Computed values

At the DFT-PBEsol level, a Mg-on-Bi substitution (11-fold site) in trigonal Au₄AgIn₃Bi₂ (space group P3m1) (1 of 6 replaced) shows a density of electronic states g(E) within roughly 0.4 eV on either side of the Fermi level of 0.371 states/eV per atom.
At the rev-vdW-DF2 level, an isolated sheet of monoclinic HfTaV₂S₈ (space group P2/m) (1L) shows a formation energy of -1.12 eV/atom.
At the DFT-PBEsol level, a neutral Sn-on-Ag antisite (12-fold site) in tetragonal Ag₅InSn (space group P4/mmm) (28 atoms per supercell, pure elements as reference) (remark: doubtful) shows a defect formation enthalpy ΔHf of 0.46 eV.
At the r²SCAN+D3(BJ) level, tetragonal ScZrTaO₆ (space group P4₂nm) shows a calculated minimum direct band gap of 3.947 eV.